DFT results

amorphous InGaZnO4, O atom (bonded to 1 In, 1 Ga and 1 Zn; to 1 In, 1 Ga and 2 Zn without the defect; 3.15 Å from the defect) at interstitial H (charge -1; as a hydroxyl; nearest metals Zn at 2.4 Å, Zn at 2.4 Å, Zn at 2.4 Å, Zn at 2.9 Å and Zn at 3.0 Å) by LAK on r²SCAN geometries (remark: such values missed their lab check; a learned potential made the glass; metals trap two of the electrons, and in HSE06 such forms are almost never as stable as charge +1; includes a lasting rearrangement of the glass) -> oxygen-17 quadrupolar coupling C_Q 4.49 MHz